Formula	Case	Functional	Remark	NQCC C_Q for ¹⁷O [MHz]
underdense amorphous InGaZnO4 of density 5.24 g/cm³	O atom (bonded to 1 Ga and 2 Zn at 1.84 to 1.92 Å), defect-free, quenched sample 4	r2SCAN with semicore states	such values missed their lab check; a learned potential made the glass	5.35